At the r²SCAN+rVV10//rev-vdW-DF2 level, Mo(N(CH3)2)4 adsorbed on Mo(110) precovered with 11.4 H per nm² (1.75 nm² cell) (remark: the same calculation in rev-vdW-DF2 missed its lab check on clean surfaces) shows a binding energy to the surface (negative if bound) of -3.31 eV.